AlF* + H* → Al* + HF* on the Mo(321) surface was studied in rev-vdW-DF2, where its d(Al–F) at the transition state for the bond being cleaved equals 3.01 Å, its F–H distance in the transition state, forming bond equals 0.96 Å, its modulus of the imaginary harmonic frequency of the transition structure on a rigid slab equals 32 cm-1, its q_ads(TS), net Bader charge equals 0.40 e and its ΔE_ZPE‡ for the forward reaction equals 0.04 eV.